DFT results

HSE06 on r²SCAN geometries run on bulk GaN (P63mc) in which tin occupies 2.78% of the nitrogen positions (impurity density 1.2×10²¹ cm⁻³), periodic array of neutral dopants, at the undoped r2SCAN lattice, no spin-orbit coupling (remark: not checked against measurements) finished: theoretical forbidden energy gap of the dopant-free host = 3.199 eV, theoretical doping-induced band gap change between the host-like band edges = 0.179 eV
TASK on r²SCAN geometries run on heavily O-doped Si3Ge (P-4m2) with 2.08% substitution on the Si sublattice (7.5×10²⁰ cm⁻³), ordered alloy, periodic array of neutral dopants, site beside 2 Si and 2 Ge, at the undoped r2SCAN lattice, site symmetry mm2, no spin-orbit coupling (remark: not checked against measurements) finished: theoretical forbidden energy gap of the dopant-free host = 0.756 eV, theoretical E_LUMO − E_HOMO of the doped cell over the sampled k-points = 0.294 eV
DFT (r2SCAN) run on chlorine-doped cubic ZnS (space group F-43m), 3.12% S-site substitution, 8.0×10²⁰ cm⁻³, periodic array of neutral dopants, at the undoped r2SCAN lattice, no spin-orbit coupling (remark: not checked against measurements) finished: theoretical forbidden energy gap of the dopant-free host = 2.704 eV
HSE06 on r²SCAN geometries run on Mo-doped MgZnO2 (Pmc2₁), 12.5% Mo_Mg, 2.6×10²¹ cm⁻³, ordered alloy, periodic array of neutral dopants, at the undoped r2SCAN lattice, site symmetry 1, no spin-orbit coupling (remark: not checked against measurements) finished: theoretical forbidden energy gap of the dopant-free host = 3.845 eV